| crystal | space group | theory | enthalpy of formation [eV/atom] |
|---|---|---|---|
| Na3BiFe2O6 | C2/m | PBE+U | -1.73 |